{"compound": "m-hafnia", "system": "Ag(Hf) center, overall spin moment 0 μB when the defect charge is -1, 1 μB when it is -2", "method": "DD-r2SCAN", "remark": "the host also self-traps holes; such values missed their lab check", "vertical emission energy for radiative hole capture at charge state -2 [eV]": 1.20, "E_abs for hole photoemission to the valence band from q = -1 (vertical) [eV]": 3.69}